Computed values

crystal	space group	system	method	remark	effective mass of electrons [m₀]	expt.
Ruddlesden-Popper Ba2ZrO4	I4/mmm	+4.5% shear strain between [001] and [100]	vdW-DF2	doubtful	0.61	-
ordered Ga₀.₅Al₀.₅Sb₀.₂₅As₀.₇₅	P3m1, trigonal	-	mBJ	-	0.17	-
Cs2ScCl5	P4/mmm	-	HSE12s	doubtful	2.40	-
2H-CuAlO₂	P6₃/mmc, hexagonal	+1.5% (101̄0) biaxial strain, out-of-plane dimension fixed	r²SCAN	-	0.68	-
La₃NbO₇	Pnma, orthorhombic	+2.4% (100) biaxial strain, out-of-plane dimension fixed	optPBE-vdW	doubtful	1.52	-
SiH₃BrClF	Pnma, orthorhombic	-	r2SCAN+D3(BJ)	-	3.73	-
BaHfSn₂O₆	P4mm, tetragonal	-	PBEsol+U	-	0.48	-
GaVO₄	Pnc2, orthorhombic	-	r²SCAN	doubtful	2.85	-
Bi₂TeO₆	Cmce, orthorhombic	-	SG4	-	0.45	-
SiGe	P3m1	-	GGA-PBEsol	-	0.25	-
BeHg₂Se₂Te	P3m1, trigonal	-	HSE	-	0.06	-
wurtzite GaP	P6₃mc, hexagonal	under +1.5% shear between [11̄00] and [0001]	EV93	-	0.21	unstrained GaP (zincblende, F-43m): electron mass = 0.35 m_e (X minimum)
Hf2NbVO8F2	Cm	-	GGA-PBEsol	doubtful	1.61	-
CuBSSe	Cc, monoclinic	under 16 GPa	GGA-PBEsol	-	0.41	-
Cd3HgS2Te2	R3m	-	HSE	-	0.09	-
ordered MgHf₀.₅Zr₀.₅N₂	P2/m, monoclinic	+2% (001) biaxial strain, out-of-plane dimension fixed	r²SCAN	doubtful	0.39	-
AgAuS	Ima2, orthorhombic	ordered, space group P1, 50% unlike pairs	optB88-vdW	-	0.13	-
wolframite InNbO₄	-	-	LMBJ	-	3.12	-
C₃H₉ClSi	P2₁/m, monoclinic	under +5.4% shear between [001] and [010]	LDA	-	0.55	-
Mg₂SiS₄	P3̄m1, trigonal	-	LDA	-	0.31	-
Li₂SiSeO₆	R3, rhombohedral	-	r²SCAN	-	0.92	-
C6H7BrO3	P1	-	HLE17	-	2.92	-
SrRhO₆Br	P312, trigonal	-	EV93	doubtful	2.89	-
1T-SnSe₂	P3̄m1, trigonal	+0.75% biaxial strain parallel to (101̄0)	MS-PBEl	-	0.39	SnSe2 (P-3m1): electron mass = 0.4 m_e (single crystal, effective mass, n-type, uncertainty 0.2)
NaCdPS₄	I4̄, tetragonal	-	LDA	-	0.38	-
Ba₃Mg₄Zn₂Sb₆	P31m, trigonal	uniaxially strained by -1.6% along [112̄0]	r²SCAN	-	0.32	-
ordered LiMg₀.₅Cd₀.₅N	R3m, rhombohedral	-	HSEsol	-	0.18	-
C₆H₁₂N₂S₄	P1̄, triclinic	-	LDA	doubtful: the gap is so narrow that the bands may be inverted	0.42	-
SrHOCl	P6₃mc, hexagonal	+0.75% biaxial strain parallel to (112̄0)	HSE	-	0.41	-
C8H7PO2	P21	-	HSE06+D3(BJ)	-	4.04	-
Ca₂PtO₄	Cmmm, orthorhombic	under 12 GPa	GGA-PBEsol	-	1.04	-
ordered In₀.₁₂₅Ga₀.₃₇₅Al₀.₅N	P3m1, trigonal	uniaxially strained by +0.75% along [0001]	HSE	-	0.35	-